First-principles data

## Li₂Mg₂TlGaO₆ [No. 5], +1.5% (001) biaxial strain, out-of-plane dimension fixed
HSE results
calculated VBM–CBM gap: 2.96 eV

## Ca₃ZnO [No. 221]
r²SCAN results
volume per atom: 22.2 A^3/atom

## Sc₂Hf₂O₇ [No. 12]
GGA-PBEsol results
lowest zone-center optical phonon frequency (negative if imaginary): 32.75 cm^-1
mean high-frequency relative permittivity: 4.018
directionally averaged long-wavelength refractive index: 2.005

## MoF₃ [No. 12]
PBEsol+DMFT results
maximum long-time d-shell magnetic moment in the paramagnetic phase: 0.000 μB
maximum equal-time d-shell moment: 1.563 μB

## NaRhS₂ [No. 166]
PET-MAD-S 1.6 (machine-learned potential) results
volume per atom: 17.6 A^3/atom

## In4P2AsSb [P3m1], -3% biaxial strain in the (0001) plane, other dimensions held
r2SCANh+SOC results
calculated E_g (direct): 0.286 eV
E(ε) − E(0): 24.68 meV per atom
average in-plane stress (σ_xx + σ_yy)/2 (tensile > 0): -4.936 GPa

## Ba₃Sc₄O₉ [No. 148]
r2SCAN0 results
calculated E_g (direct): 6.418 eV

## FeRuAl₄ [No. 65]
GGA-PBEsol results
remark: doubtful: it relaxed to a cell whose proportions differ from the given one's by over 8%
volume per atom: 13.1 A^3/atom